Computed values

PBEsol on HSE06 geometries predicts that a fluorine substitutional on oxygen neighboring interstitial hydrogen (F_{O}–H_{i}) in hafnon (HfSiO4) (charge +1, spin 1/2, about C1 symmetry, nucleus: O with 1 Si at 1.60 Å and 2 Hf at 2.20 to 2.24 Å, 2.61 Å from the atom with the most spin) (remark: this charge is never the stable one) has an isotropic part of the ¹⁷O hyperfine tensor of -8.52 MHz, a ¹⁷O anisotropic HFCC A_aniso (A∥ = A_iso + 2A_aniso) of -4.03 MHz, a ¹⁷O quadrupole coupling constant of 3.12 MHz and a local spin population from Voronoi analysis of 0.024 electrons.